Compound & Space group & Case & Functional & Remark & Result \\
\hline
amorphous In-Ga-O with In:Ga = 1:5 & - & In atom (bonded to 5 O; 3.61 Å from the defect) at an O vacancy holding one H (charge -1; as H on metal; the missing O was bonded to 1 In and 2 Ga; nearest metals Ga at 1.7 Å, In at 1.8 Å, Ga at 2.2 Å, Ga at 3.2 Å and Ga at 3.3 Å) & DFT (r2SCAN) & such values missed their lab check, which had only other elements; a learned potential made the glass; metals trap two of the electrons, and in HSE06 such forms are almost never as stable as charge +1 & ¹¹⁵In quadrupole coupling C_Q (eQV_zz/h) 116 MHz; electric field gradient asymmetry parameter 0.88 \\
diffusion of the pair of substitutional C and a vacancy on Si sites along the (131) twin boundary in C54 TiSi2 & - & taking a as the shortest and c as the longest cell axis & RPBE & not checked against measurements & point-defect segregation energy from bulk TiSi2 (negative if exothermic) -1.58 eV \\
monoclinic HfO2 & P21/c & Sc on Hf's site next to interstitial Cu, net spin 1 μB at charge +1 and 0 μB at charge 0 & hybrid DFT (HSE06) & such barriers missed their lab check, and real ones can be far lower & classical electron capture barrier at charge +1 from the configuration coordinate diagram 0.90 eV; Marcus barrier height for electron trapping at the defect with charge +1 0.29 eV \\
H-terminated Si(100)-(2×1) with 6.8 H per nm² replaced by Cl & - & one impact of a neutral 25 eV Ar atom, normally incident, aimed 1.95 Å from Cl at height 1.9 Å and 1.23 Å from Si at depth 2.5 Å, substrate temperature 0 K, depths relative to the highest substrate atom, negative above it & r²SCAN molecular dynamics & one trajectory, not a mean & projectile's kinetic energy 39.2 fs into the simulation 19.30 eV; projectile's kinetic energy 45.9 fs into the simulation 19.17 eV; projectile's kinetic energy 66.5 fs into the simulation 4.94 eV; projectile's kinetic energy 118.3 fs into the simulation 0.01 eV; projectile's kinetic energy 328.3 fs into the simulation 0.26 eV; projectile's kinetic energy 487.3 fs into the simulation 0.33 eV \\